First-principles data

The complex formed by an O self-interstitial and an O self-interstitial (O(i)–O(i)) in alpha-aluminum(III) oxide in R-3c, no. 167 (charge +1, spin 1/2, about C1 symmetry, nucleus: Al with 6 O at 1.77 to 1.98 Å, 1.77 Å from the atom with the most spin) was studied in HSE06 (remark: the isotropic part lacks core polarization), where its isotropic hyperfine parameter a for ²⁷Al equals -20.0 MHz and its ²⁷Al anisotropic hyperfine constant b (A∥ = a + 2b) equals 1.33 MHz.